{"compound": "Cs2KAuO2", "space_group": "P4_2/mnm", "method": "r²SCAN+rVV10", "net magnetic moment [μB per atom]": 0.00}
{"compound": "KLiS", "space_group": "P4/nmm", "method": "r²SCAN", "net magnetic moment [μB per atom]": 0.00}
{"compound": "NaPH2", "space_group": "Fddd", "method": "r²SCAN", "net magnetic moment [μB per atom]": 0.00}
{"compound": "AlZrF7", "space_group": "Imma", "method": "GGA-PBE", "net magnetic moment [μB per atom]": 0.00}
{"compound": "Mn3VO3F3", "space_group": "R3", "method": "r²SCAN+rVV10", "net magnetic moment [μB per atom]": 0.30}
{"compound": "CsScSnSe3", "space_group": "Cmcm", "method": "r²SCAN", "net magnetic moment [μB per atom]": 0.00}
{"compound": "CsGeI3", "space_group": "R3m", "method": "HSE06", "net magnetic moment [μB per atom]": 0.00}
{"compound": "LiBaAs", "space_group": "P-6m2", "method": "r²SCAN", "net magnetic moment [μB per atom]": 0.00}
{"compound": "SiB2O5", "space_group": "C2", "method": "r²SCAN", "net magnetic moment [μB per atom]": 0.00}
{"compound": "Ti2Be3Si", "space_group": "P63/mmc", "method": "r²SCAN", "net magnetic moment [μB per atom]": 0.30}
{"compound": "LaPdAs", "space_group": "P6_3/mmc", "method": "r²SCAN", "net magnetic moment [μB per atom]": 0.00}
{"compound": "BiTe", "space_group": "P-3m1", "method": "r²SCAN+D4", "net magnetic moment [μB per atom]": 0.00}